two-layer pseudowollastonite (calcium metasilicate) (C2/c, No. 15), point defect $\mathrm{Va_{Ca}}$, 4c site at fractional coordinates (0.25, 0.25, 0), growth optimized for forming this defect by r2SCAN with HSE06 band edges (remark: further charges may be stable) → formation energy with Fermi level in mid gap 1.65 eV
cubic yttrium(III) carbonate (I2$_1$3, No. 199), point defect $\mathrm{N_{O}}$, 24c site at fractional coordinates (0.0, 0.37, 0.27), growth optimized for forming this defect by r2SCAN with HSE06 band edges → formation energy with Fermi level in mid gap 2.76 eV
Dy3AgGeS7 (P63), Sr on Ag's site, in the growth that favours it most by r2SCAN with HSE06 band edges → formation energy with Fermi level in mid gap 2.97 eV
tetragonal BeZnSn$_2$As$_4$ (I$\bar{4}$, No. 82), point defect $\mathrm{Sb_{Sn}}$, 2d position, fractional coordinates 0, 0.5, 0.75, optimal growth conditions for forming this defect by r2SCAN with HSE06 band edges → formation energy with Fermi level in mid gap 0.73 eV
rhombohedral antimony triiodide (R$\bar{3}$, No. 148), point defect $\mathrm{Li_{i}}$, atomic chemical potentials pinned by the products of host decomposition by r2SCAN+rVV10 with HSE06 band edges (remark: further charges may be stable) → formation energy with Fermi level in mid gap 0.22 eV
InAlP2 (I-42d), Mg on In's site, in the growth that favours it most by r2SCAN with HSE06 band edges → formation energy with Fermi level in mid gap 0.34 eV
monoclinic Cu$_2$HgSiTe$_3$S (Cm, No. 8), point defect $\mathrm{N_{S}}$, under the most favorable growth conditions for the defect by r2SCAN+rVV10 with HSE06 band edges → formation energy with Fermi level in mid gap 2.77 eV
ilmenite-type zinc metastannate, point defect $\mathrm{Sn_{Zn}}$, under the most favorable growth conditions for the defect by r2SCAN with HSE06 band edges (remark: further charges may be stable) → formation energy with Fermi level in mid gap -2.38 eV